Calculated properties

At the r2SCAN+rVV10 level, glassy S₀.₇₃As₀.₁₉Te₀.₀₈ (remark: a learned potential made the glass; this method failed its lab check; its conductivities tend to be low) shows an AF thermal conductivity at 600 K of 0.160 W/m-K.

At the r2SCAN+rVV10 level, glassy aluminum silicon oxynitride (Al₀.₇Si₀.₃O₁.₁N₀.₃₆₇) (remark: a learned potential made the glass) shows a Cahill–Pohl κ_min at room temperature of 1.4 W/m-K, a Cahill–Pohl κ_min(T → ∞) of 1.9 W/m-K, a v_L of 8.15 km/s and a transverse sound velocity of 4.54 km/s.